Simulation summary

- Cd2HgBeS4 (Pmm2, orthorhombic): DFT (PBEsol) shear modulus (Hill average) 22.71 GPa, Young's modulus (Hill average) 61.07 GPa, Poisson's ratio (Hill average) 0.345, longitudinal speed of sound in a polycrystal 4.219 km/s, transverse speed of sound in a polycrystal 2.053 km/s
- HfV3CN3 (Amm2, orthorhombic): SevenNet-l3i5 (machine-learned potential) shear modulus (Hill average) 87.84 GPa, Young's modulus (Hill average) 237.3 GPa, Poisson's ratio (Hill average) 0.351, longitudinal speed of sound in a polycrystal 6.770 km/s, transverse speed of sound in a polycrystal 3.244 km/s, elastic Debye temperature 511.3 K